{"compound": "GeH₃Cl", "space_group": "#36", "system": "P = 1 GPa", "method": "DD-RSH-CAM", "calculated energy band gap [eV]": 7.79}
{"compound": "Cs₂InSb", "space_group": "#11", "system": "uniaxial strain ∥ [010]: +0.5%", "method": "HSE", "calculated energy band gap [eV]": 0.79}
{"compound": "Sb₂SeO₆", "space_group": "#68", "method": "HSE", "calculated energy band gap [eV]": 2.70}
{"compound": "K₂BaTa₂O₇", "space_group": "#139", "system": "at the lattice parameters of K₂SrTa₂O₇", "method": "HSE", "calculated energy band gap [eV]": 3.61}